{"formula": "Zr2Si", "sg": "#140", "case": "Zr_Si-V_Si pair", "xc": "r2SCAN meta-GGA", "remark": "not checked against measurements", "complex binding energy for Si vacancy and Zr on Si's site (> 0 is attractive) [eV]": 0.61}
{"formula": "Al3Sc", "sg": "#221", "case": "Zn_{Al}", "xc": "RPBE + defect scattering theory", "remark": "not checked against measurements", "residual resistivity per atomic percent in the dilute limit [μΩ cm per at.%]": 1.15}
{"formula": "4H-SiC", "case": "Cl_{C}–V_{C}, h-site C next to h-site C, N↑ − N↓ equivalent to 1 μB with defect charge 0 and 0 μB with defect charge -1", "xc": "DD-r2SCAN", "(0/-1) thermodynamic transition level above the valence band edge [eV]": 3.01, "(0/-1) thermodynamic transition level below the conduction band edge [eV]": 0.50}
{"formula": "amorphous HfO2 surface with OH at an areal density of 6.7 nm⁻²", "case": "Cl atom (in ClF, which has no bond to the surface; bonded to F) of reacted ClF3 (split into ClF (with no bond to the surface) and 2 × F (on Hf)), at a coverage of 0.84/nm²", "xc": "PBEsol ΔSCF on r2SCAN+rVV10 geometries", "remark": "its lab check passed, but had no case like this; one small patch, and a learned potential made the glass; other products may be lower; less sure, as electrons probably drifted into a level that the hole pulls down", "Cl 2p3/2 binding energy (referenced to the vacuum level of the adsorbate-free surface, calibrated to one measured line) [eV]": 204.83}
{"formula": "outward N diffusion at Mo(110)", "case": "initial state: most stable subsurface site down to 2.15 Å, final state: most stable surface site, 1.8 N atoms nm⁻²", "xc": "BEEF-vdW + harmonic transition-state theory on rescaled rev-vdW-DF2 geometries and vibrations", "log10 k (k in s⁻¹) at 200 °C": 10.3, "log10 k (k in s⁻¹) at 300 °C": 10.8, "log10 k (k in s⁻¹) at 400 °C": 11.1}
{"formula": "a-Ga-Zn-O (cation ratio Ga:Zn = 1:1)", "case": "Ga atom (bonded to 4 O; 2.98 Å from the defect) at an O vacancy (charge +2; the missing O was bonded to 1 Ga and 3 Zn; nearest metals Ga at 2.1 Å, Zn at 2.2 Å, Zn at 2.2 Å, Zn at 2.2 Å and Ga at 3.0 Å)", "xc": "r2SCAN meta-GGA", "remark": "not checked against measurements; a learned potential made the glass; includes a lasting rearrangement of the glass; without the cell's charged background, about 0.2 eV higher per unit of positive charge; with the core hole its sign may differ", "initial-state chemical shift of the Ga 1s binding energy from its mean in the defect-free film [eV]": 0.30, "Ga 1s binding energy shift in the initial-state approximation, relative to the same atom without the defect [eV]": 0.26}
{"formula": "H2O on fluorinated α-Al2O3(0001) with 15.3 bridging F/nm²", "case": "coverage 0.73 × 10¹⁴ cm⁻², molecular state", "xc": "r2SCAN+rVV10", "net atoms-in-molecules (Bader) charge on the adsorbate [e]": 0.02, "vacuum energy level shift on adsorption [eV]": -0.24}
{"formula": "amorphous In-Ga-Zn oxide (In:Ga:Zn = 1:2:1)", "case": "O atom (bonded to 2 Ga and 1 Zn; 2.57 Å from the defect) at interstitial H (charge +1; as a hydroxyl; nearest metals Zn at 2.4 Å, In at 2.6 Å, In at 2.6 Å, Ga at 2.9 Å and Ga at 3.0 Å)", "xc": "r2SCAN meta-GGA", "remark": "not checked against measurements; a learned potential made the glass; without the cell's charged background, about 0.2 eV higher per unit of positive charge; with the core hole its sign may differ", "initial-state chemical shift of the O 1s binding energy from its mean in the defect-free film [eV]": 0.07, "O 1s binding energy shift in the initial-state approximation, relative to the same atom without the defect [eV]": -0.01}
{"formula": "amorphous InGaZnO4", "case": "In atom (neighbours O at 2.03, 2.10, 2.12, 2.17 and 2.24 Å; nearest metal Ga at 2.96 Å; 4.79 Å from the defect) at an O vacancy (charge +1; the missing O was bonded to 1 In, 1 Ga and 2 Zn; nearest metals Ga at 1.8 Å, Zn at 2.1 Å, Zn at 2.1 Å, In at 2.7 Å and In at 3.2 Å)", "xc": "HSE06 on r2SCAN geometries", "remark": "not checked against measurements; a learned potential made the glass; this method's Ga and In couplings were 30 to 70% too small in two measured radicals; the isotropic part lacks core polarization; this form is never the stable one in HSE06", "A_iso(¹¹⁵In) [MHz]": 48.2, "principal value of A(¹¹⁵In) with the smallest magnitude [MHz]": 46.6, "principal value of A(¹¹⁵In) with the second-largest magnitude [MHz]": 46.7, "¹¹⁵In HFCC (largest-magnitude principal component) [MHz]": 51.3}
{"formula": "gas-phase reaction Ti(NEt2)(OMe)3 → Ti(NEt2)(OMe)2 + OMe", "xc": "a collision-limit estimate on ωB97M(2)//PBE0-D3(BJ)", "remark": "not checked against measurements", "log10 of the upper-bound first-order rate constant (s⁻¹) in the high-pressure limit at 200 °C": -25.4, "log10 of the upper-bound first-order rate constant (s⁻¹) in the high-pressure limit at 300 °C": -17.5, "log10 of the upper-bound first-order rate constant (s⁻¹) in the high-pressure limit at 400 °C": -12.0}
{"formula": "cyclo[CH(CH3)CH2CH2CH2CH2] adsorbed on Ru(0001)", "xc": "rev-vdW-DF2", "ΔZPE of adsorption [eV]": -0.08, "net QTAIM charge on the adsorbate [e]": 0.01, "adsorption-induced work function change at a coverage of one adsorbate per 1.02 nm² [eV]": -0.82, "highest-frequency harmonic mode of the adsorbate [1/cm]": 2997}
{"formula": "Si–Si backbond rupture by HF2⁻ in an aqueous medium at a Si(100) site modeled as SiF2-Si on an edge of a Si10 cage with H termination", "case": "associative attack at 1 molar etchant, with 3 more water molecules included explicitly", "xc": "PBE0-D3(BJ)/SMD//B3LYP-D4", "remark": "this method missed its lab check; the change with temperature is unreliable; rough, as its top isn't a saddle", "log₁₀(k_TST/s⁻¹) per bond (80 °C, [etchant] = 1 M)": 3.5}